Simulation summary

Calculations on monoclinic HfLaBa2O6 (C2/m) with r²SCAN (remark: has imaginary modes; without LO-TO splitting) yield a highest zone-center phonon frequency of 696 cm-1.